Substitutional B on the C site in C1 Co3 Cu1 La1 (P6/mmm, no. 191) (1 of 6 replaced) was studied in LDA (remark: doubtful: it includes the strain energy of another functional's geometry), where its substitution energy E_sub equals -0.36 eV.